Computed values

Crystal, Space group, System, Functional, ΔE_f [eV]
ScInW2O8, P-3m1, "neutral O vacancy (1-fold site), 36-atom cell, from the pure elements", HSE06, 4.62